First-principles data

ωB97M-V//ωB97X-D3(BJ) predicts that the gas-phase dissociation Hf(MeCp)2Me(OMe)⁺ → Hf(MeCp)2Me + OCH3⁺ (rearranged) (remark: not checked against measurements) has an energy of dissociation at 0 K of 4.27 eV.

HSE06 ΔSCF on r2SCAN geometries predicts that a fluorine interstitial defect paired with a fluorine interstitial defect (F_i–F_i) in silicon-I (charge 0, atom: Si with 2 F at 1.74 to 2.13 Å and 3 Si at 2.32 to 2.36 Å, 1.7 Å from the defect) (remark: such values missed their lab check; one k-point can split like atoms by about 0.3 eV; the frozen core may make Si's shifts 10 to 20% too large) has a Si 2p core-electron binding energy shift (ΔCEBE) relative to the pristine lattice of 1.26 eV.

RPBE//rev-vdW-DF2 gives the reaction CH2CHCCH* → CHCHCCH* + H* on Ir(211) a forward activation barrier from the adsorbed reactant of 0.67 eV and a TS energy vs. gas-phase reactant of -2.18 eV.

RPBE predicts that an S vacancy near the interface between amorphous HfO2 and monolayer WS2, HfO2 on top (1.5 Å into the monolayer WS2 from interface 1, total charge 0, reaction: the S vacancy + H2 → 2 H on its cations) (remark: one path at one site in one model; not checked against measurements) has a ΔE‡ (forward) of 0.59 eV, a reverse energy barrier of 1.05 eV and an energy change of the reaction (products minus reactants) of -0.46 eV.